* V₃Ni₄Pt₂ [Immm]: DFT-r2SCAN net spin moment 0.00 μB per atom
* Ni₃Ga₂GeSi₃ [P3m1]: DFT-r2SCAN net spin moment 0.00 μB per atom
* Ba2La2Bi3 [R-3m]: r²SCAN+rVV10 (remark: the magnetic order is undecided) net spin moment 0.13 μB per atom
* Mg₃₁Zn₈RuO₄₀ [P4/mmm]: DFT-r2SCAN net spin moment 0.00 μB per atom